PBE+D3(BJ) gives PbSiCl<sub>6</sub> (C2) a formation energy of -1.2 eV per atom.

DFT (PBEsol) predicts that ordered HgS<sub>0.5</sub>Te<sub>0.5</sub> (R-3m) has a formation energy of 0.0 eV per atom.